| compound | method | remark | result |
|---|---|---|---|
| hexagonal BeO(11-20) covered by cubic Mo(110) | r2SCAN+rVV10 | this method failed a lab check: work of separation | W_sep 1.19 J/m2 |
| C2/m Al2O3(100) on I-42d CuGaTe2(103) | r2SCAN+rVV10 | - | W_sep 0.308 J/m2; minimum interfacial distance 2.03 Å; dipole potential step across the interface -0.341 eV |
| W(110) bonded to Ta2C(0001) | r2SCAN+rVV10 | - | W_sep 5.92 J/m2; work of adhesion (limited to the metal's work of cohesion) 5.92 J/m2; contact angle θ 59.1 deg; interfacial spacing d 2.41 Å |
| orthorhombic RuB2(110) covered by cubic CoGa(110) | r2SCAN+rVV10 | - | W_sep 3.60 J/m2; minimum interfacial distance 2.03 Å; ΔΦ (CoGa relative to RuB2) -0.386 eV |
| hexagonal AlTi4N3(0001) covered by hexagonal Pd2Si(0001) | r2SCAN+rVV10 | - | W_sep 4.63 J/m2; minimum interfacial distance 2.57 Å; ΔΦ (Pd2Si relative to AlTi4N3) -0.202 eV |
| I4/m Zr5Te4(110) on Pm-3m TmTl(110) | r2SCAN+rVV10 | - | W_sep 1.35 J/m2; minimum interfacial distance 3.05 Å; ΔΦ (Zr5Te4 relative to TmTl) -0.273 eV |
| cubic Nb(110) covered by cubic CoSi2(111) | r2SCAN+rVV10 | - | W_sep 4.12 J/m2; minimum interfacial distance 2.46 Å; ΔΦ (CoSi2 relative to Nb) 0.531 eV |
| monoclinic As2Te3(100) covered by monoclinic TaSe3(10-1) | r2SCAN+rVV10 | this method failed a lab check: work of separation | W_sep 0.206 J/m2 |
| P-3m1 Tm2O2S(01-11) on P21/c Bi2O3(010) | r2SCAN+rVV10 | - | W_sep 0.636 J/m2; minimum interfacial distance 2.26 Å; dipole potential step across the interface 0.625 eV |
| cubic Na2Se(110) covered by monoclinic Pt5Se4(001) | r2SCAN+rVV10 | this method failed a lab check: work of separation | W_sep 0.917 J/m2 |
| Fm-3m YP(100) on P63/mmc InSe(0001) | r2SCAN+rVV10 | this method failed a lab check: work of separation | W_sep 0.345 J/m2 |
| cubic InSb(100) covered by tetragonal TaRu(101) | r2SCAN+rVV10 | this method failed a lab check: work of separation | W_sep 2.20 J/m2 |